DFT results

| Formula | Space group | System | Theory | Remark | Result | observed |
|---|---|---|---|---|---|---|
| W2Pt4Ni3 | C2/m, no. 12 | (001)-oriented surface, 15.1 Å thin film | r2SCAN | - | E_surf 2.50 J m-2 | - |
| Fe3Sn | P63/mmc, no. 194 | ruthenium on the tin site (Ru_Sn), 1/6 substitution | r2SCAN | - | density of states N(E) averaged over approximately EF ± 0.4 eV 0.721 states/eV per atom; spin polarisation near the Fermi level -28.14 %; total spin moment per cell 44.07 Bohr magnetons; largest local magnetic moment (spin contribution) 2.578 Bohr magnetons | - |
| Y5Sn3 | I4/mcm | (101) surface, 13.5 Å film | MS-B86bl | - | density of states N(E) averaged over approximately EF ± 0.2 eV 1.052 states/eV per atom | - |
| Ti5Zn4Al | P4/mmm, no. 123 | (110)-oriented surface, 7.9 Å thin film | HISS | - | density of states N(E) averaged over approximately EF ± 0.2 eV 0.316 states/eV per atom; spin polarisation near the Fermi level -16.72 %; largest local magnetic moment (spin contribution) 1.608 Bohr magnetons | - |
| Ag5In4 | P-1 | - | LDA | doubtful: it includes the strain energy of another functional's geometry | ΔEf 0.01 eV per atom | - |
| Ag2SiS3 | Cmc21, no. 36 | - | HLE17 | - | conduction-band effective mass 0.33 mₑ | - |
| NbV3Au2 | Amm2, no. 38 | - | PET-OMat-S (machine-learned potential) | - | ΔEf -0.03 eV per atom | - |
| MgAg2GeS4 | I-4, no. 82 | (100)-oriented surface, 11.3 Å thin film | HISS | - | calculated band gap 2.82 eV | - |
| NiZnAl4 | I41/amd, no. 141 | - | PBEsol | - | ΔEf -0.24 eV per atom | - |
| Hf2Al2Si2C5 | R3m, no. 160 | - | OFR2 | - | density of states N(E) averaged over approximately EF ± 0.4 eV 0.151 states/eV per atom | - |
| elpasolite Rb2NaCrF6 | - | (110)-oriented surface, 11.9 Å thin film | r2SCAN | - | E_surf 0.53 J m-2 | - |
| Sr2CaPt6PdB2 | P-1, no. 2 | neutral antisite platinum on the boron sublattice (Pt_B), 36-atom cell, chemical potentials of the pure elements | PET-MAD-S 1.6 (machine-learned potential) | - | ΔEf 3.64 eV | - |
| Nb3V8Ru | R3m, no. 160 | tantalum on the niobium site (Ta_Nb) (next to 3 Nb, 1 Ru and 12 V), with 16.7% tantalum | r2SCAN | - | lattice constant a 5.002 Å; cell parameter along the c axis 24.32 Å; avg. dopant–NN distance (16 neighbors) 2.966 Å; ΔV/V (per-atom volumes) -0.147 % | - |
| Sc5Si2Sb | Fmmm, no. 69 | zirconium on the scandium site (Zr_Sc) (4-fold site), 1/20 substitution | PET-OMAD-S (machine-learned potential) | - | substitution energy E_sub -0.07 eV | - |
| rock-salt MgSe | Fm-3m, no. 225 | - | ωB97X | - | optical absorption threshold at 10 per micron 8.674 eV; reflectivity R(λ = 589 nm) 11.16 %; n at 589 nm 2.003; 589 nm extinction coefficient 0.000; n at 193 nm 2.311; 193 nm extinction coefficient 0.000 | refractive index = 2.48 (halite type, at 589 nm) |
| Y2IrSi | Amm2, no. 38 | (010)-oriented surface, 10.3 Å thin film | r2SCAN | - | density of states N(E) averaged over approximately EF ± 0.2 eV 0.747 states/eV per atom | - |